Computed values

* O3-NaScO2, sheared by +4.5% between the [0001] and [1-100] axes: PET-OMat-S (machine-learned potential) energy relative to the unstrained structure 3.430 meV atom⁻¹, shearing stress (τ) 2.145 GPa
* SrLa2SnO6 (#146): mBJ (remark: doubtful) harmonic average of the effective mass of holes over crystal directions 2.093 m_e
* Ga4Al3P6As (#160): DFT (PBEsol) harmonic average of the effective mass of holes over crystal directions 0.317 m_e
* Al4CO4 (#36), uniaxial strain ε = +1% along [100]: HSE06+BSE median optical transition energy E_med 8.488 eV
* NdPd2Sn2 (#139): DFT (PBEsol) largest single-site spin moment (m_max) 3.180 μB
* Pb2CdSn3S6 (#12), uniaxial strain ε = -2% along [100]: DFT (r2SCAN) calculated E_g 0.33 eV
* Ca2MgGeN (#123): SevenNet-l3i5 (machine-learned potential) lowest optical phonon frequency at Γ (imaginary shown as negative) 43.20 1/cm
* Ti5NbC3 (#157): PET-OMAD-S (machine-learned potential) Voigt–Reuss–Hill shear modulus 68.15 GPa, E_Hill 176.4 GPa, elastic modulus C11 326.8 GPa, elastic modulus C12 71.14 GPa, elastic modulus C13 55.86 GPa, elastic modulus C33 272.7 GPa
* Hf2Sn3S4Se6 (#156), ε_biax = +1.5% in the (0001) plane: r²SCAN+D3(BJ) harmonic average of the effective mass of holes over crystal directions 0.312 m_e, energy relative to the unstrained structure 4.942 meV atom⁻¹, mean in-plane stress σ_∥ (positive = tensile) 2.149 GPa
* VOF2 (#44), parallel spins: HSE06+D3(BJ) calculated E_g 3.53 eV
* La5ZnPb3 (#193), ε_biax = +1.6% in the (0001) plane: DFT (PBEsol) calculated E_g 0.00 eV
* VPt2S6 (R-3), spins alternating (0001) planes: rVV10 largest single-site spin moment (m_max) 1.216 μB, total energy referenced to the ferromagnetically initialised calculation 17.33 meV per V atom